Computed values

r2SCAN+rVV10 run on low-cristobalite SiO2(101) (single-silanol coverage: 4.9 nm⁻²), band of the O-H stretch of weakly hydrogen-bonded OH bonded to Si (the lower in wavenumber of 2 such; 4 modes per cell) at the reacting site after the step O-MoOCl3* + NH3 → O-MoOCl2(NH2)* + HCl (earlier: MoOCl4 binds at O-H and loses Cl as HCl), 1.6 nm² cell (remark: such values missed their lab check in r2SCAN+rVV10; the product may have lower forms) finished: harmonic vibrational frequency of the band's lowest mode = 3665 1/cm, highest harmonic normal-mode frequency within the band = 3733 1/cm, harmonic IR band position for out-of-plane polarization = 3670 1/cm, band position (harmonic, electric vector parallel to the surface) = 3703 1/cm